Simulation summary

Calculations on the band of the O-H stretch of weakly hydrogen-bonded OH bonded to In and Si (one mode per cell) at the reacting site before the step In-O-H* + HfCl4 → In-O-HfCl3* + HCl (earlier: InMe3 binds at O-H and loses Me as CH4, then H2O replaces the grafted group's Me with OH, releasing CH4 (twice)) on α-cristobalite SiO₂(101) slab bearing 4.9 single silanols (≡Si-OH) per square nanometer of surface (1.6 nm² cell) with r²SCAN+rVV10 yield a bond length averaged over the stretching bonds of 0.976 Å, a Cartesian force constant of the bonded pair projected onto the bond axis of 44.1 eV/Å² and a H-bond contact distance between H and O of 2.28 Å.